DFT results

We ran LC-ωPBE-D3(BJ)/SMD//B3LYP-D4 on the Si-H bond cleavage of cluster SiH₂(GeH₃)-H (SiGe model) by acid hydrolysis, H₃O⁺(aq) (3 additional explicit water molecules, 1 M etchant, direct pathway without adduct formation) (remark: this method missed its lab check; the change with temperature is unreliable; probably too high, as the hydronium must stay beside the bond) and found that its base-10 logarithm of the per-bond Eyring rate in s⁻¹ at 80 °C and an etchant concentration of 1 mol L⁻¹ is -8.3 and its base-10 logarithm of the per-bond Eyring rate in s⁻¹ at 160 °C and an etchant concentration of 1 mol L⁻¹ is -6.0.

When the aqueous reaction of water with the SiO₂ model cluster Si(OSiH₃)F₂-OSiH₃ that breaks the Si–O bond (no extra explicit waters, [etchant] = 1 mol/L, direct path with no adduct formed) is calculated with ωB97M-V/SMD//B3LYP-D4 (remark: this method missed its lab check), the Gibbs free energy of the reactant complex relative to the separated reactants at 25 °C is 13.4 kJ/mol, the ΔGTS (relative to separated reactants, Si-O formation, Si-O cleavage, H transfer, T = 25 °C) is 126.0 kJ/mol and the G_rel of the product complex (25 °C, reference: infinitely separated reactants) is 27.8 kJ/mol.

When CH₂* on Ru(0001) at an acac precoverage of 2.5 nm⁻² (1.59 nm² cell, acac: acetylacetonate) is calculated with rev-vdW-DF2, the nearest surface Ru distance from adsorbate C is 2.07 angstrom, the nearest surface Ru distance from adsorbate H is 1.88 angstrom and the longest C-H bond length in the adsorbate is 1.19 angstrom.

When a substitutional Mn impurity at the Ti site (MnTi) in rutile TiO₂ (total magnetic moment 4 μB for q = +1 and 3 μB for q = 0) is calculated with HSE06 + one-dimensional multiphonon theory (remark: the same atoms are lower as another defect; depends on the cell's size; the host also self-traps holes; from an extrapolated curve; such values missed their lab check badly, and real capture can be far faster), the direct MPE hole capture cross section at room temperature (initial charge 0) is 6.7e-16 cm², the direct MPE hole capture cross section at 150 K (initial charge 0) is 4.8e-17 cm², the direct MPE hole capture cross section at 450 K (initial charge 0) is 2.1e-15 cm², the nonradiative hole capture coefficient at room temperature, direct multiphonon emission, for a centre initially in charge state 0 is 4.8e-09 cm³/s and the thermal activation energy of σp near 300 K, hole capture by the defect in charge state 0 is 0.08 eV.

We ran ωB97M-V/SMD//B3LYP-D4 on the aqueous cleavage of the Si-O bond of Si(OH)3-OPO(OH)2 (a cluster model of phosphosilicate glass) by H2F3⁻ (3 further explicit waters, etchant at 1 mol/L, associative path) (remark: this method missed its lab check) and found that its G_rel of the product complex (25 °C, reference: infinitely separated reactants) is -38.7 kJ/mol.

We ran HSE06 on r2SCAN geometries on a Zn atom (bonded to 4 O; 3.15 Å from the defect) at an O vacancy (charge 0; the missing O was bonded to 1 Ga and 2 Zn; nearest metals Ga at 1.5 Å, Zn at 1.7 Å, Zn at 2.2 Å, Zn at 3.1 Å and Zn at 3.2 Å) in a-InGaZnO (In:Ga:Zn = 1:1:4) (remark: such values missed their lab check; a learned potential made the glass) and found that its ⁶⁷Zn quadrupolar coupling constant C_Q is 44.8 MHz.

When the reaction AlH(CH₃)₂* → Al(CH₃)₂* + H* on Al/Ni-terminated NiAl(110) with 2.4 dmap (1-dimethylamino-2-propoxide) per nm² preadsorbed (1.64 nm² cell, dmap: 1-dimethylamino-2-propoxide) is calculated with harmonic transition-state theory on r2SCAN+rVV10//rev-vdW-DF2 (remark: the same calculation in rev-vdW-DF2 missed its lab check on clean surfaces' barriers; the layer rearranges into a higher form than its reference, and a lower one may exist; the layer rearranges into a lower form than its reference; the layer has a lower arrangement that the search missed; only an estimate, as no saddle converged), the base-10 logarithm of the per-site reverse rate constant in s⁻¹ at 300 °C and unit coverages is 11.8.

When the reaction Rh(CH2CHCHCH2)(Cp)* → Rh(CH2CHCHCH2)* + (Cp)* on Rh(211) precovered with 7.9 O per nm² (A = 1.78 nm²) is calculated with rev-vdW-DF2 (remark: this method missed its lab check on clean surfaces' barriers; the layer rearranges into a higher form than its reference, and a lower one may exist; the saddle is mainly another motion than the bond's breaking), the activation energy from the adsorbed reactant is 0.50 eV and the saddle-point energy with respect to the gaseous reactant is -1.44 eV.

When the F-Mg pair (FO–MgSi) in low quartz (SiO₂) (total magnetic moment 0 μB for q = +1 and 1 μB for q = 0) is calculated with HISS (remark: it has rearranged away from the named sites; a lower electronic state was found; such values missed their lab check), the vertical optical emission energy, conduction band to defect, charge +1 before capture is 0.99 eV and the E_abs for hole photoemission to the valence band from q = +1 (vertical) is 7.98 eV.

When the reaction SiHI2* → SiI2* + H* on Si-terminated Mo3Si(110) precovered with 5.9 O per nm² (1.35 nm² cell) is calculated with r2SCAN+rVV10//rev-vdW-DF2 (remark: not checked against measurements; the layer rearranges into a higher form than its reference, and a lower one may exist; an adsorbed state may be short-lived), the reaction energy at infinite separation of the adsorbed species is 0.60 eV.

We ran HSE06-D3(BJ)//r2SCAN+rVV10 on the etch step (*N)2(*NH)Si(OH) + H2O(g) + NH3(g) → (*N)(*NH)Si(OH)2 + *NH + NH3(g) (H2O breaking the Si-N back bond (to *N), with NH3 as the proton's relay) on β-Si3N4(0001) with 6.0 NH2 and 6.0 NH per nm² (1.50 nm² cell) (remark: r2SCAN+rVV10 missed its lab check on barriers) and found that its reaction barrier measured from the adsorbed initial state is 2.39 eV, its transition-state energy relative to the separated reactants is 1.47 eV, its reverse barrier from the adsorbed products is 0.78 eV and its overall energy barrier (largest increase from any state to a subsequent one, including desorption) is 2.39 eV.

We ran HSE06-D3(BJ)//r2SCAN+rVV10 on the reaction Cu(py)* + Br* → Cu vacancy + CuBr(py)(g) (py = pyridine) at a top Cu atom (originally bonded to 3 Br) on CuBr (110) (cell area 1.78 nm²) (remark: not checked against measurements; the whole slab distorted, so it may not be the real surface) and found that its energy change on desorption of the etch product is 2.38 eV.